DFT results

CaAuGa6 [P4/mmm], external pressure of 20 GPa
functional: vdW-DF
DOS within ~0.2 eV of EF: 0.141 states/eV per atom